{"compound": "SiCl4* on Si-terminated tetragonal WSi2(112) with N* preadsorbed at 7.2 nm⁻²", "system": "1.24 nm² surface supercell", "method": "rev-vdW-DF2", "remark": "the surface itself rearranges", "longest Cl–Si bond in the adsorbed species [angstrom]": 2.05}